crystal  case  method  remark  result
Si (Fd-3m) with Te on 3.12% of the Si sites (1.5×10²¹ cm⁻³)  periodic array of neutral dopants, at the undoped r2SCAN lattice, no spin-orbit coupling  r2SCAN  the same calculation in HSE06 missed its lab check  optical effective mass (undoped host with as many electrons in rigid bands) 0.372 m_e; unscreened plasma energy (undoped host with as many electrons in rigid bands) 3.39 eV
amorphous Al2O3 with 7.2 OH per nm²  reaction Mo(CO)6 → Mo(CO)5* + CO at a full inhibitor layer of (dimethylamino)dimethyl(octyl)silane (bound by SiMe2(nOct)(NMe2) + H* → SiC10H23* + C2H7N; 2.7 per nm²), less one molecule per cell,, 1.11 nm² cell, gas at 10 Pa  transition-state theory on ωB97M-V//r2SCAN+rVV10  not checked against measurements; an unconfirmed saddle; one patch of a glass that a learned potential made; the slab has a lower form; with estimated vibrations  Arrhenius activation energy of the reaction from the adsorbed state (250 °C) 1.73 eV; log10 of the rate constant of the reaction from the adsorbed state in s⁻¹ (250 °C) -4.4; log10 of the reverse rate constant in s⁻¹ (250 °C) 6.0; log10 of the reaction probability per collision (250 °C) -16.1
amorphous InGaZnO4 (a-InGaZnO4)  O vacancy (charge +1; the missing O was bonded to 1 In, 1 Ga and 1 Zn; nearest metals Ga at 1.8 Å, In at 2.1 Å, Zn at 2.7 Å, Zn at 3.0 Å and Ga at 3.4 Å)  r2SCAN  not checked against measurements; a learned potential made the glass; this form is never the stable one in HSE06  standard deviation of the whole ESR pattern from In, Ga and H hyperfine splittings 259.6 mT; standard deviation of the whole ESR pattern from In, Ga and H hyperfine splittings (without the nucleus that adds most) 34.5 mT; participation ratio of the spin (as a share of a cell of about 170 atoms) 0.051
lone Mo adatom on the Mg-alloyed W(110) surface, with Mg in 25% of top-layer sites  -  r2SCAN+rVV10  the added element's arrangement is assumed  energy change on exchange with a surface atom -1.694 eV
GeH(GeH3)2-H oxidation at the Ge-H bond (Ge cluster model, oxidant: HO2⁻, solvent: water)  no further explicit waters, etchant at 1 mol/L, one-step oxidation  ωB97M-V/C-PCM//B3LYP-D4  this method missed its lab check; B3LYP-D4 and ωB97M-V disagree, so the saddle may be misplaced; probably too high, as this functional overestimates saddles with a long O-O bond; with so few waters the separated reactants lie too high, so the etchant seems too reactive; ωB97M-V's barriers for Ge and SiGe are far above those from measured etch rates  Gibbs energy barrier at 25 °C (largest rise from the reactants or any minimum reached first) 105.1 kJ/mol; log10 of the Eyring rate per bond in s⁻¹ (25 °C, 1 mol/L of etchant) -5.6
porous organosilicate glass (SiCOH) with a CH3:Si ratio of 2:3 (Si27C18O45H54 model)  one N2 molecule, at one cell's lowest site, centred 2.7 Å from the nearest atom of the undisturbed glass, closest contact N to H 2.78 Å, at rest  r2SCAN+rVV10  the glass is a bond-switching model  harmonic wavenumber of the guest with the glass held still (highest mode) 2490 cm-1; harmonic wavenumber of the guest with the glass held still (2nd highest mode) 100 cm-1; harmonic wavenumber of the guest with the glass held still (3rd highest mode) 80 cm-1; harmonic wavenumber of the guest with the glass held still (4th highest mode) 70 cm-1; harmonic wavenumber of the guest with the glass held still (5th highest mode) 50 cm-1
hydroxylated (-111) surface of monoclinic ZrO2 with 4.5 bridging OH groups per nm²  F atom (bonded to Zr of the surface; accepting an H bond from O) of reacted HF (split into F (on Zr) and H (on O)), coverage 0.75 per nm²  r2SCAN ΔSCF on r2SCAN+rVV10 geometries  its lab check passed, but had no case like this; other products may be lower  core-level F 1s binding energy (from the vacuum level of the adsorbate-free surface, calibrated to one measured line) 688.84 eV
4-layer WS2 vdW stack with AbA/BcB/CaC/AcA interlayer registry  sites lettered from the bottom, anions in capitals  LDA  not checked against measurements  valence band maximum relative to the vacuum above -5.342 eV; conduction band minimum relative to the vacuum above -4.353 eV
a single Ru adatom on monolayer WSe2  -  r2SCAN+rVV10  this method missed its lab check on barriers  hopping diffusion barrier in the easiest direction 0.920 eV
gas-phase dissociative ionization e⁻ + CH2=C=O → CO + CH2⁺ + 2 e⁻  parent molecule: ketene  PBE0-D3(BJ)//ωB97X-D3(BJ)  -  thermochemical threshold energy at 0 K 14.09 eV
ZrCp(NMe2)3 adsorbed on fluorinated monoclinic HfO2(001), with 7.6 bridging F per nm²  coverage 0.95 per nm², intact  r2SCAN+rVV10  not checked against measurements; one of several forms of this termination; the surface is metastable, as it has a lower form  adsorption energy (negative if bound) -2.54 eV
zinc-blende SiC (3C, F-43m) with 3.12% In substitution on the C sublattice (1.5×10²¹ dopants/cm³)  periodic array of neutral dopants, at the undoped r2SCAN lattice, no spin-orbit coupling  LAK on r2SCAN geometries  not checked against measurements; the conduction band edge is ill-defined  shift on doping of the lowest level into which the conduction band edge splits (minority spin) -0.362 eV; spectral weight of the lowest level into which the conduction band edge splits (minority spin) 29 %; shift on doping of the second-lowest level into which the conduction band edge splits (minority spin) 0.172 eV; spectral weight of the second-lowest level into which the conduction band edge splits (minority spin) 64 %
near-interface oxygen vacancy in a-ZrO2/a-SiO2  1.2 Å into the amorphous ZrO2 from interface 1, total charge 0, reaction: the O vacancy + H2 → 2 H on its cations  RPBE + transition-state theory with a kT/h prefactor  one path at one site in one model; the bonds that change differ from those named; the H2 is bound to the site; may include a change elsewhere in the stack; not checked against measurements  log10 of the zero-point-corrected reverse rate per second (at 125 °C) -6.6; log10 of the zero-point-corrected reverse rate per second (at 400 °C) 1.6
amorphous Ta2O5 with 4.7 OH per nm²  MoCl5 adsorbed on a full inhibitor layer of acetylacetone (enol) (bound by Hacac + OH* → C5H7O2* + H2O; 3.1 per nm²), less one molecule per cell,, 1.27 nm² cell  HSE06-D3(BJ)//r2SCAN+rVV10  not checked against measurements; one patch of a glass that a learned potential made; the slab has a lower form  molecular adsorption energy (negative if bound) -1.55 eV
amorphous Si3N4 with 4.3 NH2 and 4.3 NH per nm²  reaction N-H* + MoO2Br2 → N-MoO2Br* + HBr at a full inhibitor layer of acetic acid (bound by AcOH + NH2* → C2H3O2* + NH3; 4.3 per nm²), 1.16 nm² cell  HSE06-D3(BJ)//r2SCAN+rVV10  not checked against measurements; its edge-sharing tetrahedra may be unusually reactive; one patch of a glass that a learned potential made; the slab has a lower form  transition-state energy (relative to the separated reactants) 0.36 eV; activation barrier (from the adsorbed state) 1.51 eV; shift of the transition-state energy by the inhibitor (inhibited less uninhibited surface, each at its best site) 1.55 eV; reaction energy (from the separated reactants to the adsorbed products) -0.22 eV; reaction energy (from the separated reactants to the separated products) -0.21 eV
H-capped silicon (100)-(2×1) surface, one H on each atom of the dimers  reaction Si-H* + Hf(MeCp)2Me2 → Si-Hf(MeCp)2Me* + CH4 (Hf(MeCp)2Me2 = dimethylbis(methylcyclopentadienyl)hafnium), 1.18 nm² cell, gas at 10 Pa  transition-state theory on r2SCAN+rVV10  this method missed its lab check on sticking probabilities  log10 of the reverse rate constant in s⁻¹ (250 °C) -6.1; log10 of the reaction probability per collision (250 °C) -11.3